Simulation summary

* cubic HfO2 (space group Fm-3m): PET-OMAD-S (machine-learned potential) total energy with respect to the Pa-3 structure -81.67 meV per atom